DFT results

LDA + Kubo-Greenwood on PBEsol geometries predicts that randomly placed Si atoms on Ca sites in CaSi (space group Cmcm) (6.2 per 100 lattice sites, or 12% of the Ca sites, atoms at rest, averaged over directions) (remark: the true value may be far higher, owing to localization; the host has few or slow carriers, so it may be off severalfold; many defects may have changed form on relaxing) has a residual resistivity ρ0 of 266 μΩ cm and a specific residual resistivity of the defects ρ0/c of 43 μΩ cm per % of sites.
PBEsol + Kubo-Greenwood predicts that Mo randomly substituted for Rh in rhodium (Rh) (space group Fm-3m) (c = 12.0/100 per lattice site, no phonons, direction-averaged) has a residual resistivity ρ0 of 24.2 μΩ cm and a specific residual resistivity of the defects ρ0/c of 2.0 μΩ cm per % of sites.
PBEsol + Kubo-Greenwood predicts that N atoms randomly occupying interstitial sites in cobalt monosilicide (CoSi) (space group P213) (6.2 defects per 100 lattice sites, initialized ferromagnetically, no phonons, orientationally averaged, Mott two-current model without spin mixing) (remark: not checked against measurements; spin mixing could raise it; unreliable and perhaps mostly an artifact, as the method gives even the perfect crystal a sizable resistivity; the host has few or slow carriers, so it may be off severalfold) has a residual resistivity ρ0 of 402 μΩ cm and a specific residual resistivity of the defects ρ0/c of 64 μΩ cm per % of sites.
r2SCAN + Kubo-Greenwood on PBEsol geometries gives amorphous Ti72Al18C10 (melt-quenched, atoms at rest) (remark: this method missed its lab check on glasses; a learned potential made the glass) a residual resistivity of 198 μΩ cm.
PBEsol + Kubo-Greenwood predicts that Zr randomly substituted for Si in zirconium disilicide (ZrSi2) (space group Cmcm) (Si-site fraction 18%, overall site fraction 11.8/100, no phonons, direction-averaged) (remark: the lattice partly rebuilt itself on relaxing; a cell changed shape, which a film might not allow) has a residual resistivity ρ0 of 197 μΩ cm and a specific residual resistivity of the defects ρ0/c of 17 μΩ cm per % of sites.
r2SCAN + Kubo-Greenwood on PBEsol geometries predicts that randomly placed Cu atoms on Hf sites in HfN (space group Fm-3m) (2.9 per 100 lattice sites, or 6% of the Hf sites, atoms at rest, averaged over directions) has a residual resistivity ρ0 of 15.1 μΩ cm and a specific residual resistivity of the defects ρ0/c of 5.2 μΩ cm per % of sites.
LDA + Kubo-Greenwood on PBEsol geometries gives site-exchange disorder in cobalt aluminide (CoAl) (space group Pm-3m) (order parameter η = 0.51 (η = 1 ordered, η = 0 random), parallel initial spins, ions fixed, isotropic average, Mott two-current model (channel conductivities added)) (remark: not checked against measurements; spin mixing could raise it; functionals differ widely on it; a cell changed shape, which a film might not allow) a residual resistivity ρ0 of 152 μΩ cm.
LDA + Kubo-Greenwood on PBEsol geometries predicts that W randomly substituted for Al in aluminum (Al) (space group Fm-3m) (c = 2.9/100 per lattice site, no phonons, direction-averaged) has a residual resistivity ρ0 of 19.7 μΩ cm and a specific residual resistivity of the defects ρ0/c of 6.8 μΩ cm per % of sites.
PBEsol + Kubo-Greenwood gives W randomly substituted for Al in nickel monoaluminide (NiAl) (space group Pm-3m) (Al-site fraction 12%, overall site fraction 6.1/100, no phonons, direction-averaged) a residual resistivity ρ0 of 86.1 μΩ cm and a specific residual resistivity of the defects ρ0/c of 14 μΩ cm per % of sites.
r2SCAN + Kubo-Greenwood on PBEsol geometries gives amorphous Ir50Ta50 (a-Ir50Ta50) (melt-and-quench structure, atoms held fixed) (remark: this method missed its lab check on glasses; a learned potential made the glass) a residual resistivity of 185 μΩ cm.
PBEsol + Kubo-Greenwood gives randomly placed interstitial O atoms in Mo3Si (space group Pm-3n) (3.1 per 100 lattice sites, atoms at rest, averaged over directions) (remark: not checked against measurements; the interstitials may not be on their most stable site; another site could change it twofold or more) a residual resistivity ρ0 of 43.7 μΩ cm and a specific residual resistivity of the defects ρ0/c of 14 μΩ cm per % of sites.
r2SCAN + Kubo-Greenwood on PBEsol geometries predicts that amorphous Ti48B12N40 (a-Ti48B12N40) (melt-and-quench structure, atoms held fixed) (remark: this method missed its lab check on glasses; some light atoms bonded to each other; a learned potential made the glass) has a residual resistivity of 280 μΩ cm.
r2SCAN + Kubo-Greenwood on PBEsol geometries predicts that Re randomly substituted for Mo in molybdenum (Mo) (space group Im-3m) (c = 25.0/100 per lattice site, no phonons, direction-averaged) (remark: spin-orbit coupling, which is left out, would probably raise it) has a residual resistivity ρ0 of 5.4 μΩ cm and a specific residual resistivity of the defects ρ0/c of 0.22 μΩ cm per % of sites.
PBEsol + Kubo-Greenwood predicts that Ti randomly substituted for Si in titanium monosilicide (TiSi) (space group Pnma) (Mott two-current model, 12.0 in every 100 lattice sites, equivalent to 24% of Si sites, spins initialized ferromagnetically, lattice vibrations neglected, direction-averaged) (remark: spin mixing could raise it; may be somewhat high, as the method gives the perfect crystal a resistivity too; the host has few or slow carriers, so it may be off severalfold; the lattice partly rebuilt itself on relaxing; a cell changed shape, which a film might not allow; relaxed without spin) has a residual resistivity ρ0 of 180 μΩ cm and a specific residual resistivity of the defects ρ0/c of 15 μΩ cm per % of sites.
r2SCAN + Kubo-Greenwood on PBEsol geometries gives amorphous Mo48Si12O40 (a-Mo48Si12O40) (melt-and-quench structure, atoms held fixed) (remark: this method missed its lab check on glasses; the true value may be far higher, owing to localization; its elements have begun to separate, so it may depend on the cell's size; a learned potential made the glass) a residual resistivity of 449 μΩ cm.
LDA + Kubo-Greenwood on PBEsol geometries predicts that Pd randomly substituted for Ir in iridium (Ir) (space group Fm-3m) (c = 12.0/100 per lattice site, no phonons, direction-averaged) (remark: spin-orbit coupling, which is left out, would probably raise it) has a residual resistivity ρ0 of 14.8 μΩ cm and a specific residual resistivity of the defects ρ0/c of 1.2 μΩ cm per % of sites.
PBEsol + Kubo-Greenwood gives randomly placed Ru atoms on Al sites in RuAl (space group Pm-3m) (11.8 per 100 lattice sites, or 24% of the Al sites, begun with parallel moments, atoms at rest, averaged over directions, two spin channels in parallel) (remark: spin mixing could raise it; some moments ended antiparallel, which may not be the lowest order) a residual resistivity ρ0 of 133 μΩ cm and a specific residual resistivity of the defects ρ0/c of 11 μΩ cm per % of sites.
r2SCAN + Kubo-Greenwood on PBEsol geometries predicts that amorphous Mo45Si30N25 (a-Mo45Si30N25) (melt-and-quench structure, atoms held fixed) (remark: this method missed its lab check on glasses; quenched so fast that a real film may be bonded otherwise; a learned potential made the glass) has a residual resistivity of 244 μΩ cm.
r2SCAN + Kubo-Greenwood on PBEsol geometries predicts that randomly placed I atoms on W sites in W (space group Im-3m) (3.0 per 100 lattice sites, atoms at rest, averaged over directions) (remark: spin-orbit coupling, which is left out, would probably raise it) has a residual resistivity ρ0 of 32.4 μΩ cm and a specific residual resistivity of the defects ρ0/c of 11 μΩ cm per % of sites.
r2SCAN + Kubo-Greenwood on PBEsol geometries predicts that randomly placed Ag atoms on Al sites in CuAl2 (space group I4/mcm) (6.2 per 100 lattice sites, or 9% of the Al sites, atoms at rest, averaged over directions) has a residual resistivity ρ0 of 18.6 μΩ cm and a specific residual resistivity of the defects ρ0/c of 3.0 μΩ cm per % of sites.
PBEsol + Kubo-Greenwood gives site-exchange disorder in dicobalt silicide (Co2Si) (space group Pnma) (order parameter η = 0.51 (η = 1 ordered, η = 0 random), parallel initial spins, ions fixed, isotropic average, Mott two-current model (channel conductivities added)) (remark: not checked against measurements; may be somewhat high, as the method gives the perfect crystal a resistivity too; spin mixing could raise it; unreliable and perhaps mostly an artifact, as the method gives even the perfect crystal a sizable resistivity; the host has few or slow carriers, so it may be off severalfold; any ferromagnetism of this host is weak, and may not be real; a cell changed shape, which a film might not allow) a residual resistivity ρ0 of 133 μΩ cm.
LDA + Kubo-Greenwood on PBEsol geometries gives Co randomly substituted for Ru in ruthenium (Ru) (space group P63/mmc) (3.1 defects per 100 lattice sites, initialized ferromagnetically, no phonons, orientationally averaged, Mott two-current model without spin mixing) (remark: spin mixing could raise it; functionals differ widely on it) a residual resistivity ρ0 of 3.1 μΩ cm and a specific residual resistivity of the defects ρ0/c of 0.99 μΩ cm per % of sites.
r2SCAN + Kubo-Greenwood on PBEsol geometries predicts that randomly placed interstitial B atoms in Co (space group P63/mmc) (6.2 per 100 lattice sites, begun with parallel moments, atoms at rest, averaged over directions, two spin channels in parallel) (remark: not checked against measurements; spin mixing could raise it; functionals differ widely on it; many defects may have changed form on relaxing; not fully relaxed; this functional tends to overestimate metals' moments) has a residual resistivity ρ0 of 34.7 μΩ cm and a specific residual resistivity of the defects ρ0/c of 5.6 μΩ cm per % of sites.
r2SCAN + Kubo-Greenwood on PBEsol geometries predicts that amorphous Mo48Si12N40 (a-Mo48Si12N40) (melt-and-quench structure, atoms held fixed) (remark: this method missed its lab check on glasses; quenched so fast that a real film may be bonded otherwise; a learned potential made the glass) has a residual resistivity of 245 μΩ cm.